YZn$_3$N$_3$ (P6$_3$/m, #176) by DFT-HSE06 => calculated band gap E$_g$ 1.50 eV